Computed values

Sb2O3 (antimony trioxide) (Fd-3m) | r2SCAN+rVV10 | lattice energy UL: 228.5 kJ/mol
KCuSe2 (Pmmm) | r2SCAN+rVV10 | bulk modulus B0: 34 GPa
BaAl2As2O7 (R32) | diffusion Monte Carlo on cohesion (with LDA's fixed nodes) | cohesive energy E_coh from diffusion quantum Monte Carlo: 5.45 eV per atom
FeSiB (Pnnm), double counting: fixed, bands: pbesol, kelvin: 600 | PBEsol+DMFT at 600 K with a fixed double counting, paramagnetic | calculated paramagnetic-phase band gap from dynamical mean-field theory: 0.0 eV | effective mass enhancement from dynamical mean-field theory: 1.50 | electronic specific heat coefficient γ per formula unit from dynamical mean-field theory: 5.6 mJ/(mol K²) | largest long-time local moment (z component, paramagnetic DMFT): 0.32 μ_B | maximum DMFT instantaneous local moment √⟨m_z²⟩: 1.75 μ_B